According to rev-vdW-DF2, the band of the symmetric Ir-C stretch of CH bonded to two C and Ir (one mode per cell) at the reacting site after the step O-H* + Ir(MeCp)(chd) → O-Ir(chd)* + MeCpH (chd = 1,3-cyclohexadiene) on low-cristobalite SiO₂(101) (single-silanol coverage: 4.9 nm⁻²) (1.6 nm² surface cell) (remark: the product may have lower forms) has a mean bond distance of the stretching bonds of 2.118 Å.
According to DFT (PBEsol), Zr diffusion along the coincidence interface of Cu(111) with C-terminated 3C-SiC(-1-1-1) (13:9 lattice match, 13.9° rotation, strains of -1.4% and -1.4% in SiC) (remark: the same calculation in r2SCAN missed its lab check; an idealized interface) has an activation energy for migration of the Zr–vacancy pair on Cu sites along [1̄01] of 1.60 eV and an activation energy for migration of the Zr–vacancy pair on Cu sites along [12̄1] of 1.60 eV.
At the ωB97M-V/SMD//B3LYP-D4 level, the aqueous cleavage of the Si-N bond of Si(OH)3-NH2 (a cluster model of silicon nitride) by H3PO4 (no further explicit waters, etchant at 1 mol/L, associative path) (remark: this method missed its lab check) shows a Gibbs free energy of the reactant complex relative to the separated reactants at 25 °C of -14.4 kJ/mol, a Gibbs free energy of the first transition state (Si-O bond formation) relative to the separated reactants at 25 °C of -6.9 kJ/mol, a ΔG(separated reactants → intermediate adduct) at 25 °C of -41.5 kJ/mol, a Gibbs free energy of TS2 (Si–N bond cleavage) relative to the separated reactants at 25 °C of -19.7 kJ/mol and a free energy of the product complex with respect to the isolated reactants at 25 °C of -80.1 kJ/mol.
At the TASK on r2SCAN geometries level, C-substituted BAs (F-43m, As-site dopant fraction 3.12%, dopant concentration 1.1×10²¹ cm⁻³) (regularly spaced neutral dopants, constrained to the pristine r2SCAN cell, no SO coupling) (remark: not checked against measurements) shows an E_V − E_F of 0.424 eV and a CBM position above E_F of 2.002 eV.